Calculated properties

compound  space group  theory  result
barium selenate  I4$_{1}$/a, tetragonal  r2SCAN with spin–orbit coupling  valence-band spin-splitting energy 0.00 meV; valence-band spin-splitting strength α$_{v}$ 0.00 eV Å; SOC-induced conduction-band spin splitting 0.00 meV; spin-splitting strength α in the conduction band 0.00 eV Å
AlVO4  P63mc  r2SCAN with spin–orbit coupling  valence-band spin-splitting energy 0.00 meV; SOC-induced conduction-band spin splitting 0.00 meV
MgInAlO4  P4122  r2SCAN with spin–orbit coupling  valence-band spin-splitting energy 1 meV; SOC-induced conduction-band spin splitting 0.00 meV
TaVCo$_{2}$Sn$_{2}$  Pm, monoclinic  r2SCAN with spin–orbit coupling  valence-band spin-splitting energy 0.00 meV; valence-band spin-splitting strength α$_{v}$ 0.05 eV Å; SOC-induced conduction-band spin splitting 0.00 meV
Cs$_{3}$PbHg$_{2}$Cl$_{9}$  P$\bar{3}$m1, trigonal  r2SCAN with spin–orbit coupling  valence-band spin-splitting energy 0.00 meV; valence-band spin-splitting strength α$_{v}$ 0.00 eV Å; SOC-induced conduction-band spin splitting 0.00 meV; spin-splitting strength α in the conduction band 0.00 eV Å
C9H13NO3  P-1  r2SCAN with spin–orbit coupling  valence-band spin-splitting energy 0.00 meV; valence-band spin-splitting strength α$_{v}$ 0.00 eV Å; SOC-induced conduction-band spin splitting 0.00 meV; spin-splitting strength α in the conduction band 0.00 eV Å
Cs$_{3}$PdH$_{5}$  P4/mbm, tetragonal  r2SCAN with spin–orbit coupling  valence-band spin-splitting energy 0.00 meV; valence-band spin-splitting strength α$_{v}$ 0.00 eV Å; SOC-induced conduction-band spin splitting 0.00 meV; spin-splitting strength α in the conduction band 0.00 eV Å
CdGaF5·7H2O  P-1  r2SCAN with spin–orbit coupling  valence-band spin-splitting energy 0.00 meV; valence-band spin-splitting strength α$_{v}$ 0.00 eV Å; SOC-induced conduction-band spin splitting 0.00 meV; spin-splitting strength α in the conduction band 0.00 eV Å
MgCdTe$_{2}$  Pmc2$_{1}$, orthorhombic  r2SCAN with spin–orbit coupling  valence-band spin-splitting energy 0.00 meV; SOC-induced conduction-band spin splitting 0.00 meV; spin-splitting strength α in the conduction band 0.15 eV Å
RbAgZnTe$_{2}$  Cmme, orthorhombic  r2SCAN with spin–orbit coupling  valence-band spin-splitting energy 0.00 meV; valence-band spin-splitting strength α$_{v}$ 0.00 eV Å; SOC-induced conduction-band spin splitting 0.00 meV; spin-splitting strength α in the conduction band 0.00 eV Å
Rb5TlCl6  C2/m  r2SCAN with spin–orbit coupling  valence-band spin-splitting energy 0.00 meV; valence-band spin-splitting strength α$_{v}$ 0.00 eV Å; SOC-induced conduction-band spin splitting 0.00 meV; spin-splitting strength α in the conduction band 0.00 eV Å
Cs$_{2}$AgNbS$_{4}$  Fddd, orthorhombic  r2SCAN with spin–orbit coupling  valence-band spin-splitting energy 0.00 meV; valence-band spin-splitting strength α$_{v}$ 0.00 eV Å; SOC-induced conduction-band spin splitting 0.00 meV; spin-splitting strength α in the conduction band 0.00 eV Å
C$_{13}$H$_{10}$BrN$_{3}$O  P$\bar{1}$, triclinic  r2SCAN with spin–orbit coupling  valence-band spin-splitting energy 0.00 meV; valence-band spin-splitting strength α$_{v}$ 0.00 eV Å; SOC-induced conduction-band spin splitting 0.00 meV; spin-splitting strength α in the conduction band 0.00 eV Å
SrPb(OH)2Br2  Cm  r2SCAN with spin–orbit coupling  valence-band spin-splitting energy 70 meV; valence-band spin-splitting strength α$_{v}$ 0.27 eV Å; SOC-induced conduction-band spin splitting 160 meV
C16H22F4I2N2  P-1  r2SCAN with spin–orbit coupling  valence-band spin-splitting energy 0.00 meV; valence-band spin-splitting strength α$_{v}$ 0.00 eV Å; SOC-induced conduction-band spin splitting 0.00 meV; spin-splitting strength α in the conduction band 0.00 eV Å
AgHg$_{2}$InS$_{4}$  I$\bar{4}$2m, tetragonal  r2SCAN with spin–orbit coupling  valence-band spin-splitting energy 8 meV; valence-band spin-splitting strength α$_{v}$ 0.26 eV Å; SOC-induced conduction-band spin splitting 0.00 meV; spin-splitting strength α in the conduction band 0.22 eV Å
Li$_{2}$Ba$_{2}$Pb$_{7}$(P$_{4}$O$_{13}$)$_{2}$(P$_{2}$O$_{7}$)$_{2}$  P$\bar{1}$, triclinic  r2SCAN with spin–orbit coupling  valence-band spin-splitting energy 0.00 meV; valence-band spin-splitting strength α$_{v}$ 0.00 eV Å; SOC-induced conduction-band spin splitting 0.00 meV; spin-splitting strength α in the conduction band 0.00 eV Å
NaPO$_{2}$F$_{2}$  P$\bar{1}$, triclinic  r2SCAN with spin–orbit coupling  valence-band spin-splitting energy 0.00 meV; valence-band spin-splitting strength α$_{v}$ 0.00 eV Å; SOC-induced conduction-band spin splitting 0.00 meV; spin-splitting strength α in the conduction band 0.00 eV Å
C$_{16}$H$_{8}$BrClF$_{3}$NO  P$\bar{1}$, triclinic  r2SCAN with spin–orbit coupling  valence-band spin-splitting energy 0.00 meV; valence-band spin-splitting strength α$_{v}$ 0.00 eV Å; SOC-induced conduction-band spin splitting 0.00 meV; spin-splitting strength α in the conduction band 0.00 eV Å
K3ScS3  C2/m  r2SCAN with spin–orbit coupling  valence-band spin-splitting energy 0.00 meV; valence-band spin-splitting strength α$_{v}$ 0.00 eV Å; SOC-induced conduction-band spin splitting 0.00 meV; spin-splitting strength α in the conduction band 0.00 eV Å
LaTeO$_{4}$Cl  C2/m, monoclinic  r2SCAN with spin–orbit coupling  valence-band spin-splitting energy 0.00 meV; valence-band spin-splitting strength α$_{v}$ 0.00 eV Å; SOC-induced conduction-band spin splitting 0.00 meV; spin-splitting strength α in the conduction band 0.00 eV Å
Rb$_{3}$TlV$_{2}$O$_{8}$  P$\bar{3}$m1, trigonal  r2SCAN with spin–orbit coupling  valence-band spin-splitting energy 0.00 meV; valence-band spin-splitting strength α$_{v}$ 0.00 eV Å; SOC-induced conduction-band spin splitting 0.00 meV; spin-splitting strength α in the conduction band 0.00 eV Å
PaHCl6  P-1  r2SCAN with spin–orbit coupling  valence-band spin-splitting energy 0.00 meV; valence-band spin-splitting strength α$_{v}$ 0.00 eV Å; SOC-induced conduction-band spin splitting 0.00 meV; spin-splitting strength α in the conduction band 0.00 eV Å
Na5TaS4Cl2  Amm2  r2SCAN with spin–orbit coupling  valence-band spin-splitting energy 0.00 meV; SOC-induced conduction-band spin splitting 12 meV; spin-splitting strength α in the conduction band 0.14 eV Å
NaLiS  P4/nmm, tetragonal  r2SCAN with spin–orbit coupling  valence-band spin-splitting energy 0.00 meV; valence-band spin-splitting strength α$_{v}$ 0.00 eV Å; SOC-induced conduction-band spin splitting 0.00 meV; spin-splitting strength α in the conduction band 0.00 eV Å
KLi$_{2}$CuI$_{4}$  I$\bar{4}$2m, tetragonal  r2SCAN with spin–orbit coupling  valence-band spin-splitting energy 67 meV; SOC-induced conduction-band spin splitting 0.00 meV
wurtzite InN  P63mc  r2SCAN with spin–orbit coupling  valence-band spin-splitting energy 1 meV; SOC-induced conduction-band spin splitting 0.00 meV; spin-splitting strength α in the conduction band 0.21 eV Å
Cs$_{3}$MgCd$_{2}$Cl$_{9}$  P$\bar{3}$m1, trigonal  r2SCAN with spin–orbit coupling  valence-band spin-splitting energy 0.00 meV; valence-band spin-splitting strength α$_{v}$ 0.00 eV Å; SOC-induced conduction-band spin splitting 0.00 meV; spin-splitting strength α in the conduction band 0.00 eV Å
LaMo2O7F  P2/c  r2SCAN with spin–orbit coupling  valence-band spin-splitting energy 0.00 meV; valence-band spin-splitting strength α$_{v}$ 0.00 eV Å; SOC-induced conduction-band spin splitting 0.00 meV; spin-splitting strength α in the conduction band 0.00 eV Å
RbKSnSe$_{3}$  P$\bar{1}$, triclinic  r2SCAN with spin–orbit coupling  valence-band spin-splitting energy 0.00 meV; valence-band spin-splitting strength α$_{v}$ 0.00 eV Å; SOC-induced conduction-band spin splitting 0.00 meV; spin-splitting strength α in the conduction band 0.00 eV Å
Rb$_{3}$H$_{2}$I$_{3}$  P$\bar{1}$, triclinic  r2SCAN with spin–orbit coupling  valence-band spin-splitting energy 0.00 meV; valence-band spin-splitting strength α$_{v}$ 0.00 eV Å; SOC-induced conduction-band spin splitting 0.00 meV; spin-splitting strength α in the conduction band 0.00 eV Å
Tl$_{2}$HgBr$_{4}$  C2/m, monoclinic  r2SCAN with spin–orbit coupling  valence-band spin-splitting energy 0.00 meV; valence-band spin-splitting strength α$_{v}$ 0.00 eV Å; SOC-induced conduction-band spin splitting 0.00 meV; spin-splitting strength α in the conduction band 0.00 eV Å